DFT results

HSE06 hybrid DFT run on Nb6Pt7 [R-3m] finished: calculated band gap = 0.00 eV
HSE06 hybrid DFT run on Ba2O4Ta [I4/mmm], under uniaxial strain of +1.6% in the [001] direction, other dimensions fixed finished: calculated band gap = 0.00 eV
N12-SX run on Nb4O12PbSr [P2/m] finished: calculated band gap = 4.05 eV
N12-SX run on S4Se2TiZr2 [P3m1] finished: calculated band gap = 0.78 eV